shorted capacitor of wurtzite Al0.67Sc0.33N (0001) on Pt(111) and under Hf-ended HfN(111), 8 cation planes thick, ordered alloy with zigzag chains of the rarer cation, fcc Pt and rock-salt HfN strained to fit the film, abrupt single-domain model, polarized away from the top interface
functional: LDA on r2SCAN+rVV10 geometries
remark: not checked against measurements
out-of-plane electric field in the film (negative if it opposes the polarization): 6.9 MV/cm